Calculated properties

With revTPSS, we obtain for AgY2 (space group P4/mmm) (remark: doubtful: it includes the strain energy of another functional's geometry) a formation energy of -0.2 eV/atom.
With PBEsol, we obtain for LaAgF4 (space group P4/mmm) an elastic Debye temperature of 261.5 K.
Calculations on trigonal Zr4S2Se5Te (space group P3m1) (at the lattice parameters of Sn4S2Se5Te) with r2SCAN-L yield a density of states within about 0.4 eV of the Fermi level of 0.225 states/eV per atom.
Calculations on ScCu4Cd (space group F-43m) with r2SCAN yield a lowest optical phonon at the zone centre (negative if imaginary) of 115.2 cm⁻¹.
With SevenNet-0 (machine-learned potential), we obtain for orthorhombic BaAg2SnTe4 (space group I222) a formation energy of -0.6 eV/atom.
With HSE06, we obtain for Hf3Sc3Ru4Ga2 (space group I4/mmm) a formation energy of -0.8 eV/atom.
Calculations on orthorhombic Zn2CdHgS3Se (space group Amm2) (+1.5% (100) biaxial strain) with Stillinger-Weber (force field) yield a lowest optical phonon at the zone centre (negative if imaginary) of 61.88 cm⁻¹.
With HSE06, we obtain for FeB-type TiSi (space group Pnma) (+1% biaxial strain in the (001) plane) (remark: without LO-TO splitting) a highest zone-center phonon of 458 cm-1.